Computed values

Nb3Mo3CN5 in P3m1, no. 156, C_N^{0} (site 5 of 5), 48-atom cell, from the pure elements by DFT-PBEsol => defect formation energy 0.87 eV
CaNiCu4 in P-6m2, no. 187, Ca_i^{0}, 36-atom cell, from the pure elements by DFT (LDA) (remark: doubtful: it includes the strain energy of another functional's geometry) => defect formation energy 1.86 eV
In2Al3P5 in I-4m2, neutral In-on-Al antisite (site 2 of 2), 30-atom cell, from the pure elements by mBEEF => defect formation energy 0.91 eV
In3Ga3PSb5 in Pmm2, no. 25, V_In^{0} (next to 4 Sb), 24-atom cell, from the pure elements by DFT-PBEsol (remark: doubtful) => defect formation energy 1.92 eV
InGa3S4 in R3m, neutral Ga interstitial, 32-atom cell, from the pure elements by r²SCAN+D3(BJ) => defect formation energy 2.20 eV
Zr3MnAl3Si2 in P-62m, no. 189, Mn_Si^{0}, 27-atom cell, from the pure elements by DFT-HSE06 (remark: doubtful: it includes the strain energy of another functional's geometry) => defect formation energy 4.06 eV
ScCoBN in P4/nmm, no. 129, Co_Sc^{0}, 32-atom cell, from the pure elements by DFT-HSE06 (remark: doubtful: it includes the strain energy of another functional's geometry) => defect formation energy 3.46 eV
Hf3MoFe8 in Cm, neutral Hf vacancy (next to 12 Fe, 1 Hf and 3 Mo), 36-atom cell, from the pure elements by BEEF-vdW (remark: doubtful: it includes the strain energy of another functional's geometry) => defect formation energy 2.85 eV
AgSn5 in Fmmm, no. 69, V_Ag^{0}, 24-atom cell, Ag-rich by DFT-HSE06 (remark: doubtful: it includes the strain energy of another functional's geometry) => defect formation energy 0.03 eV
BaCa2Br6 in P-31m, no. 162, Ba_Ca^{0}, 27-atom cell, from the pure elements by MACE-MPA-0 (machine-learned potential) => defect formation energy -0.08 eV
BaIrGa6 in P4/mmm, no. 123, Ga_Ir^{0}, 32-atom cell, from the pure elements by DFT-r2SCAN => defect formation energy 0.99 eV
YRh2NiSi2 in Imma, no. 74, Rh_Si^{0}, 36-atom cell, from the pure elements by DFT-PBEsol => defect formation energy 1.91 eV
TiW6 in R-3m, neutral W-on-Ti antisite, 28-atom cell, Ti-rich by DFT-HSE06 (remark: doubtful: it includes the strain energy of another functional's geometry) => defect formation energy 0.20 eV
GaAl5P2As4 in P3m1, no. 156, Al_P^{0} (next to 4 Al), 48-atom cell, from the pure elements by r²SCAN+D3(BJ)-ATM (remark: doubtful: it includes the strain energy of another functional's geometry) => defect formation energy 4.31 eV
In8P7As in Pmmm, no. 47, As_In^{0} (site 3 of 4), 32-atom cell, from the pure elements by r²SCAN+D3(BJ) (remark: doubtful: it includes the strain energy of another functional's geometry) => defect formation energy 0.74 eV
V5GaB2 in I4/mcm, no. 140, v_V^{0} (14-fold site), 32-atom cell, from the pure elements by PET-OMAD-S (machine-learned potential) => defect formation energy 3.30 eV
SrCaTi2N4 in P4mm, no. 99, V_Ti^{0} (site 1 of 2), 32-atom cell, from the pure elements by DFT-PBEsol => defect formation energy 10.96 eV
Si2CGe in Pmc21, neutral Ge vacancy (site 2 of 2), 32-atom cell, from the pure elements by DFT-HSE06 (remark: doubtful: it includes the strain energy of another functional's geometry) => defect formation energy 0.83 eV
Mo5Ag in C2/m, neutral Ag-on-Mo antisite (site 3 of 3), 36-atom cell, Ag-rich by DFT-r2SCAN => defect formation energy 1.32 eV
AlSeO4F in P-1, no. 2, O_i^{0}, 28-atom cell, from the pure elements by DFT-PBEsol => defect formation energy 2.35 eV
Mg14NbBi in P-6m2, neutral Mg vacancy (next to 12 Mg), 48-atom cell, from the pure elements by OFR2 (remark: doubtful: it includes the strain energy of another functional's geometry) => defect formation energy 0.63 eV
La2Pt3Zn4In in P-4m2, no. 115, Pt_Zn^{0} (site 2 of 3), 30-atom cell, from the pure elements by DFT-PBEsol => defect formation energy -0.07 eV
MgY3Cu8 in Cm, neutral Y vacancy (next to 12 Cu, 1 Mg and 3 Y), 36-atom cell, from the pure elements by r²SCAN+D3(BJ)-ATM (remark: doubtful: it includes the strain energy of another functional's geometry) => defect formation energy 1.04 eV
ScInAl2N4 in P3m1, neutral In-on-Sc antisite (site 2 of 2), 48-atom cell, from the pure elements by LAK (remark: doubtful: it includes the strain energy of another functional's geometry) => defect formation energy 3.43 eV
Hf3Cu2Zn3 in P-62m, no. 189, Xe_i^{0}, 24-atom cell, from the pure elements by DFT-r2SCAN => defect formation energy 6.08 eV
Pd15AuIn4 in P4/mmm, neutral Pd vacancy (site 5 of 6), 40-atom cell, from the pure elements by DFT-r2SCAN => defect formation energy 1.01 eV
YHf2Rh3 in P4/mmm, no. 123, Rh_Hf^{0}, 24-atom cell, from the pure elements by PET-MAD-S 1.6 (machine-learned potential) => defect formation energy 1.42 eV
CdIn4Sb4Se in Cm, no. 8, V_Sb^{0} (site 1 of 4), 30-atom cell, from the pure elements by DFT-HSE06 (remark: doubtful: it includes the strain energy of another functional's geometry) => defect formation energy 2.73 eV
Pd3Ni3Ag2Sn4 in P2/m, neutral Pd vacancy (11-fold site), 24-atom cell, from the pure elements by optB88-vdW (remark: doubtful: it includes the strain energy of another functional's geometry) => defect formation energy -0.09 eV
SbBrCl3 in P1, no. 1, Cl_Br^{0} (site 1 of 2), 30-atom cell, from the pure elements by rVV10 => defect formation energy -0.21 eV
KNa4I5 in Immm, no. 71, K_Na^{0} (site 1 of 2), 30-atom cell, from the pure elements by DFT-r2SCAN => defect formation energy -0.33 eV
RhPt12In3 in P4/mmm, no. 123, V_Pt^{0} (site 3 of 5), 32-atom cell, from the pure elements by OFR2 (remark: doubtful: it includes the strain energy of another functional's geometry) => defect formation energy 1.14 eV